formula	system	method	Pb–Cl Wiberg bond index	WBI for the Pb–O$_{water}$ bond
water-solvated [PbCl$_{2}$(H$_{2}$O)] complex	trigonal pyramidal, spin multiplicity 1	ωB97M-V/SMD//B3LYP-D4 with no outer waters	0.62	0.24